Calculated properties

Crystal & Space group & System & Theory & Remark & Result \\
\hline
elementary step Ta(CH$_3$O)$_4$N(ad) → Ta(CH$_3$O)$_3$N(ad) + CH$_3$O(ad) on ε-TaN(10$\bar{1}$1) terminated by N atoms & - & - & harmonic transition-state theory on r2SCAN+rVV10//rev-vdW-DF2 & the same calculation in rev-vdW-DF2 missed its lab check on barriers & log10 of the forward rate constant in s⁻¹ (200 °C) 11.4; log10 of the forward rate constant in s⁻¹ (300 °C) 11.8; log10 of the forward rate constant in s⁻¹ (400 °C) 12.0; log10 of the backward rate constant in s⁻¹ (300 °C, per site at unit coverages) 0.0 \\
zinc-blende GaAs & F-43m & As on Ga's site next to interstitial H, charge +1, C3v symmetry, local vibrational mode: the 2nd highest of 2, a bend or wag of H across its bond to As, 2-fold degenerate & RPBE at r2SCAN's lattice & - & harmonic wavenumber (64-site cell, one k-point) 688 cm-1 \\
interstitial carbon near the 4H-SiC(11$\bar{2}$0)/SiO$_2$ interface & - & 2.5 Å into the amorphous SiO2 from interface 2, bonded to 2 O + 1 Si at charge +2, bonded to 2 O + 1 Si at charge -2, Fermi level at the VBM of 4H-SiC, against graphite & HISS & one site in one model; includes a wider rearrangement of the stack; not checked against measurements & formation energy (charge 0) 3.22 eV \\
amorphous In-Ga-Zn-O (In:Ga:Zn = 3:1:1) & - & In atom (bonded to 5 O; 3.15 Å from the defect) at interstitial H (charge -1; as a hydroxyl; nearest metals Zn at 2.5 Å, Ga at 2.7 Å, In at 2.7 Å, Zn at 2.7 Å and In at 2.9 Å) & LAK on r2SCAN geometries & such values missed their lab check, which had only other elements; a learned potential made the glass; it may ionize in a larger cell; metals trap two of the electrons, and in HSE06 such forms are almost never as stable as charge +1 & quadrupole coupling C_Q of ¹¹⁵In 267 MHz \\